Relaxed structures from a DFT study of these cases:
- atomic P on the Si/Ti-terminated TiSi(210) surface; axes b < c < a, 1.0 P atoms/nm²
- subsurface interstitial P under the Si/Ti-terminated TiSi(210) surface; axes b < c < a, 1.0 P atoms/nm²
- inward diffusion of P at the Si/Ti-terminated TiSi(210) surface; axes b < c < a, 1.0 P atoms/nm²
- outward diffusion of P at the Si/Ti-terminated TiSi(210) surface; axes b < c < a, 1.0 P atoms/nm²
- the transition state for diffusion of P into the Si/Ti-terminated TiSi(210) surface; axes b < c < a, 1.0 P atoms/nm²

They can include metastable forms, forms that only their symmetry keeps from distorting, and reference structures, such as a clean host or a free molecule. Many lattices were held, and may come from another functional. Learned potentials proposed many of the starting structures, and made any amorphous part.

A slab (1 P, 40 Si and 40 Ti atoms), relaxed in rev-vdW-DF2 with the first 24 atoms held:
81
Lattice="10.9641 0 0 -4.5495 8.8918 0 0 0 24" pbc="T T F"
Si 2.249 3.132 5.5
Si 7.063 4.437 5.5
Si -0.026 7.578 5.5
Si 4.788 8.883 5.5
Ti 0.701 1.08 5.642
Ti 4.493 4.382 5.642
Ti -1.574 5.526 5.642
Ti 2.218 8.828 5.642
Ti 3.853 1.25 6.136
Ti 8.75 2.393 6.136
Ti 1.578 5.696 6.136
Ti 6.475 6.839 6.136
Si 6.18 2.338 6.278
Si 0.03 3.644 6.278
Si 3.905 6.785 6.278
Si -2.245 8.089 6.278
Si -0.157 1.901 7.926
Si 4.657 3.206 7.926
Si -2.432 6.347 7.926
Si 2.382 7.652 7.926
Ti 2.087 3.151 8.068
Ti 6.984 4.295 8.068
Ti -0.188 7.597 8.068
Ti 4.709 8.741 8.068
Ti 1.443 0.03 8.581
Ti 6.351 1.151 8.573
Ti -0.833 4.472 8.57
Ti 4.077 5.599 8.58
Si 3.768 1.117 8.69
Si 8.59 2.404 8.7
Si 1.501 5.552 8.699
Si 6.317 6.854 8.703
Si -0.015 6.42 10.339
Si 8.409 0.674 10.371
Si 2.262 1.981 10.37
Si 6.136 5.124 10.371
Ti -0.312 1.915 10.5
Ti 4.583 3.073 10.499
Ti -2.583 6.371 10.493
Ti 2.311 7.51 10.492
Ti -0.587 8.829 10.941
Ti 7.75 3.243 10.979
Ti 1.679 4.393 11.001
Ti 5.481 7.684 10.988
Si 6.197 1.198 11.142
Si -0.885 4.314 11.132
Si -3.16 8.776 11.148
Si 3.923 5.641 11.154
Si -2.428 5.194 12.74
Si -0.149 0.763 12.771
Si 3.732 3.886 12.773
Si 1.485 8.335 12.764
Ti -0.052 6.254 12.896
Ti 8.242 0.712 12.969
Ti 2.159 1.845 12.969
Ti 5.96 5.159 12.973
Ti 5.345 2.025 13.437
Ti -0.728 3.154 13.438
Ti 3.066 6.445 13.449
Si 7.64 3.144 13.544
Ti -3.014 7.608 13.457
Si -0.743 8.881 13.452
Si 1.537 4.362 13.618
Si 5.359 7.596 13.568
P -1.011 7.111 14.96
Ti -0.184 0.62 15.291
Ti 3.629 3.917 15.29
Ti -2.441 5.094 15.284
Ti 1.22 8.312 15.289
Si 6.211 3.929 15.445
Si 3.882 8.353 15.434
Si 1.354 2.718 15.504
Ti 2.998 0.712 15.714
Ti 7.887 1.916 15.695
Ti 5.588 6.355 15.718
Ti 0.573 5.363 15.767
Si 5.264 1.845 16.103
Si -0.903 3.167 16.116
Si 2.963 6.261 16.114
Si -3.2 7.613 16.195
Si -0.757 7.338 17.185

A slab (1 P, 40 Si and 40 Ti atoms), relaxed in rev-vdW-DF2 with the first 24 atoms held:
81
Lattice="10.9641 0 0 -4.5495 8.8918 0 0 0 24" pbc="T T F"
Si 2.249 3.132 5.5
Si 7.063 4.437 5.5
Si -0.026 7.578 5.5
Si 4.788 8.883 5.5
Ti 0.701 1.08 5.642
Ti 4.493 4.382 5.642
Ti -1.574 5.526 5.642
Ti 2.218 8.828 5.642
Ti 3.853 1.25 6.136
Ti 8.75 2.393 6.136
Ti 1.578 5.696 6.136
Ti 6.475 6.839 6.136
Si 6.18 2.338 6.278
Si 0.03 3.644 6.278
Si 3.905 6.785 6.278
Si -2.245 8.089 6.278
Si -0.157 1.901 7.926
Si 4.657 3.206 7.926
Si -2.432 6.347 7.926
Si 2.382 7.652 7.926
Ti 2.087 3.151 8.068
Ti 6.984 4.295 8.068
Ti -0.188 7.597 8.068
Ti 4.709 8.741 8.068
Ti 1.433 0.034 8.583
Ti 6.335 1.151 8.598
Ti -0.832 4.465 8.594
Ti 4.088 5.601 8.591
Si 3.756 1.114 8.666
Si 8.585 2.407 8.715
Si 1.514 5.544 8.704
Si 6.319 6.862 8.71
Si 8.413 0.677 10.381
Si 2.22 1.984 10.363
Ti 4.664 3.171 10.376
Si 6.164 5.17 10.404
Si 0.007 6.334 10.363
Ti -0.323 1.927 10.509
Ti -2.579 6.368 10.51
Ti 2.279 7.531 10.526
Ti -0.671 8.659 10.837
Ti 7.745 3.251 11.021
Ti 1.685 4.381 11.02
Ti 5.447 7.688 11.003
Si 6.224 1.181 11.188
Si -0.894 4.308 11.19
Si 3.914 5.657 11.171
Si -3.227 8.76 11.169
P 4.025 1.701 12.068
Si -0.252 0.757 12.776
Si 3.728 3.939 12.831
Si -2.416 5.263 12.805
Si 1.471 8.312 12.821
Ti 8.174 0.746 13.012
Ti 5.961 5.178 13.025
Ti -0.095 6.3 12.992
Ti 1.974 1.786 13.186
Ti -0.731 3.171 13.504
Ti 3.046 6.464 13.493
Ti -3.05 7.638 13.492
Si 7.682 3.229 13.627
Si 1.522 4.371 13.616
Si 5.319 7.614 13.59
Si -0.737 8.764 13.656
Ti 5.474 2.093 13.796
Ti -0.208 0.678 15.306
Ti -2.481 5.132 15.342
Ti 1.31 8.428 15.337
Ti 3.609 3.959 15.36
Si 3.903 8.412 15.509
Si 1.314 2.781 15.609
Si 6.199 3.986 15.62
Si -0.961 7.199 15.558
Ti 5.601 6.412 15.743
Ti 2.958 0.87 15.796
Ti 7.854 1.954 15.776
Ti 0.678 5.315 15.762
Si -0.938 3.228 16.172
Si 2.969 6.331 16.164
Si -3.205 7.684 16.176
Si 5.251 1.874 16.371

A slab (1 P, 40 Si and 40 Ti atoms), relaxed in rev-vdW-DF2 with the first 24 atoms held:
81
Lattice="10.9641 0 0 -4.5495 8.8918 0 0 0 24" pbc="T T F"
Si 2.249 3.132 5.5
Si 7.063 4.437 5.5
Si -0.026 7.578 5.5
Si 4.788 8.883 5.5
Ti 0.701 1.08 5.642
Ti 4.493 4.382 5.642
Ti -1.574 5.526 5.642
Ti 2.218 8.828 5.642
Ti 3.853 1.25 6.136
Ti 8.75 2.393 6.136
Ti 1.578 5.696 6.136
Ti 6.475 6.839 6.136
Si 6.18 2.338 6.278
Si 0.03 3.644 6.278
Si 3.905 6.785 6.278
Si -2.245 8.089 6.278
Si -0.157 1.901 7.926
Si 4.657 3.206 7.926
Si -2.432 6.347 7.926
Si 2.382 7.652 7.926
Ti 2.087 3.151 8.068
Ti 6.984 4.295 8.068
Ti -0.188 7.597 8.068
Ti 4.709 8.741 8.068
Ti 1.445 0.032 8.573
Ti 6.349 1.149 8.574
Ti -0.835 4.473 8.572
Ti 4.075 5.598 8.579
Si 3.771 1.115 8.704
Si 8.589 2.405 8.698
Si 1.499 5.552 8.699
Si 6.316 6.854 8.701
Si -0.019 6.427 10.336
Si 8.409 0.676 10.368
Si 2.261 1.985 10.374
Si 6.134 5.125 10.37
Ti -0.315 1.925 10.496
Ti 4.582 3.073 10.5
Ti -2.587 6.372 10.496
Ti 2.311 7.51 10.489
Ti 7.746 3.243 10.976
Ti 1.675 4.395 10.998
Ti 5.472 7.684 10.983
Ti -0.603 8.832 10.997
Si 6.193 1.196 11.141
Si -0.892 4.323 11.137
Si -3.18 8.78 11.123
Si 3.921 5.637 11.153
Si -0.143 0.774 12.765
Si 3.734 3.879 12.774
Si -2.422 5.208 12.759
Si 1.513 8.326 12.752
Ti -0.049 6.272 12.88
Ti 8.249 0.711 12.962
Ti 2.19 1.817 12.971
Ti 5.962 5.155 12.967
Ti 5.318 1.985 13.439
Ti -0.736 3.156 13.441
Ti -3.01 7.634 13.414
Si 7.626 3.138 13.534
Ti 3.069 6.439 13.453
P -0.744 8.845 13.482
Si 1.533 4.354 13.612
Si 5.364 7.597 13.557
Si -1.037 7.067 15.013
Ti -0.177 0.614 15.279
Ti 3.621 3.909 15.292
Ti -2.474 5.026 15.294
Ti 1.234 8.326 15.254
Si 6.191 3.921 15.439
Si 3.895 8.355 15.424
Si 1.354 2.708 15.493
Ti 3.01 0.733 15.671
Ti 7.881 1.912 15.687
Ti 5.599 6.354 15.702
Ti 0.614 5.343 15.79
Si 5.27 1.847 16.119
Si -0.896 3.143 16.118
Si 2.985 6.265 16.116
Si -3.141 7.594 16.146
Si -0.661 7.453 17.235
